DFT results

compound	symmetry	theory	real part of the refractive index at 589 nm with the electric field 7° off the a axis	index of refraction along b at a wavelength of 589 nm	refractive index at 589 nm approximately along c*
monoclinic Fe1 Na3 O4	P2/c	r²SCAN+U shifted to the HSE06 gap	2.42	2.69	2.96